First-principles data

| Compound | Space group | Case | Theory | Remark | γ_surf [J m⁻²] | experimental value |
|---|---|---|---|---|---|---|
| AuCu3-type YSn3 | Pm-3m | (111) surface, 8.1 Å film | PW91 | doubtful: it includes the strain energy of another functional's geometry | 0.38 | - |
| (110) anatase titanium(IV) oxide surface | - | d_slab = 8.0 Å | GGA-PBEsol | - | 1.16 | TiO2 (anatase, I41/amd): mean surface energy 0.7 J/m² |
| HfO2 | P42/nmc | (100) surface, 5.4 Å film | PBE+rVV10L | doubtful: it includes the strain energy of another functional's geometry | 2.01 | - |
| rock-salt LaSb | Fm-3m | (001) surface, 9.8 Å film | rev-vdW-DF2 | doubtful: it includes the strain energy of another functional's geometry | 0.66 | - |
| BAlAsSb | R3m | (11-20) surface, 7.7 Å film | r²SCAN | doubtful: it includes the strain energy of another functional's geometry | 0.85 | - |
| (11-20) NiCuAl3 surface | P-3m1 | d_slab = 6.1 Å | SevenNet-l3i5 (machine-learned potential) | - | 1.32 | - |
| Ge2Sb2Te5 | Cm | (010) surface, 12.0 Å film | PET-MAD-S 1.6 (machine-learned potential) | - | 0.09 | - |
| Cs | Fm-3m | (110) surface, 16.1 Å film | r²SCAN | doubtful: it includes the strain energy of another functional's geometry | 0.08 | - |
| (10-10) Fe2P-type dipalladium silicide surface | - | d_slab = 22.2 Å | GGA-PBEsol | doubtful: it includes the strain energy of another functional's geometry | 1.86 | - |
| TiPdZn2 | P4/mmm | (110) surface, 6.4 Å film | GGA-PBE | doubtful: it includes the strain energy of another functional's geometry | 1.31 | - |
| HfMoCN | P3m1 | (11-20) surface, 5.9 Å film | SevenNet-l3i5 (machine-learned potential) | - | 1.96 | - |
| BaAl4 | I4/mmm | (100) surface, 13.6 Å film | PET-OMAD-S (machine-learned potential) | - | 0.78 | - |
| In2AlSb3 | P3m1 | (11-20) surface, 9.1 Å film | r²SCAN | - | 0.47 | - |
| (110) fluorite-type cobalt disilicide surface | - | d_slab = 3.8 Å | GGA-PBEsol | - | 1.87 | - |
| (11-20) ScNbCo2Sb2 surface | R3m | d_slab = 8.3 Å | GGA-PBE | doubtful: it includes the strain energy of another functional's geometry | 1.61 | - |
| TiVS2 | Pmc21 | (010) surface, 17.4 Å film | LDA | doubtful: it includes the strain energy of another functional's geometry | 1.98 | - |